DFT results

formula, symmetry, method, remark, magnetic moment per atom [μ_B/atom]
Li4Rh4Pd4Pt4Ge3Si3, "C2/m, #12", r²SCAN+rVV10, -, 0.00
LiNb8O10, "Pmmm, #47", r²SCAN, the magnetic order is undecided, 0.00
LiTlZr2S4, "R-3m, #166", r²SCAN, -, 0.00
Sc2GaHfSe6, "C2/m, #12", r²SCAN+rVV10, -, 0.00
TlLaSe2, R-3m, r²SCAN+rVV10, -, 0.00
TaNbSi4, "F222, #22", r²SCAN+rVV10, -, 0.00
Nb3Cu2Tl2, "P4/mmm, #123", r²SCAN, -, 0.00
HfSn2GeO8, "I-42m, #121", r²SCAN, -, 0.00
TiSi2, "I41/amd, #141", r²SCAN, -, 0.00
RbSc4As3Te2, "R-3m, #166", r²SCAN, -, 0.00
CsHf2TaS6, "P63/mcm, #193", r²SCAN, -, 0.00
CsRb2Bi2ScO6, "P-3m1, #164", r²SCAN, -, 0.00
RhTaVO6, P42nm, r²SCAN+U, -, 0.00
BeCoAlO4, "Pnma, #62", r²SCAN, -, 0.00
BiTaMo2O11, "R3, #146", r²SCAN+rVV10, -, 0.00
La4Ir3, "I-43d, #220", r²SCAN+rVV10, -, 0.00
IrV2O6, "P42/mnm, #136", r²SCAN, -, 0.11
Cd3Te2Cl2, "P42/nmc, #137", r²SCAN+rVV10, -, 0.00
ZnAl31As31Po, "R3m, #160", PBEsol, -, 0.00
K3W4O12, Im-3m, r²SCAN, -, 0.00
Ti5O, "C2/c, #15", r²SCAN, -, 0.00
K2Si2O5, P21/c, r²SCAN, -, 0.00
V2O5, "Pnnm, #58", r²SCAN, -, 0.00
CuAlI4, "I-4, #82", HSE06, -, 0.00
AlIr2O6, Cmmm, r²SCAN, -, 0.02
Ba2PF, R-3m, r²SCAN+rVV10, -, 0.00
Zr9GeTe15, "P3m1, #156", r²SCAN, -, 0.00
ilmenite NaBiO3, R-3, r²SCAN, -, 0.00
Au17InAl18S36, Amm2, HSE06, -, 0.00
Sc6Ni16Ge7, "Fm-3m, #225", r²SCAN, the magnetic order is undecided, 0.03
ScNi4Si, "Cmmm, #65", PBEsol, -, 0.00
NiCu4C4, "P-3m1, #164", r²SCAN, the magnetic order is undecided, 0.03